DFT results

formula  case  method  remark  migration energy barrier in the [100] direction [eV]  E_f + Em, diffusion ∥ [100], stoichiometric, 300 °C [eV]  migration energy in the [100] direction referenced to the lowest metastable state on the path [eV]  migration barrier perpendicular to [100] [eV]  Q⊥ (E_f + Em) for diffusion perpendicular to [100], stoichiometric crystal at 300 °C [eV]
vacancy left by removing one Si atom from the Si-terminated (021) surface of C49 TiSi₂  non-reconstructed surface  RPBE  the same calculation in r2SCAN missed its lab check on pure metals' adatoms; another, rearranged cut of this plane is lower; this ideal face wouldn't be stable in equilibrium  1.15  1.45  0.93  1.30  1.60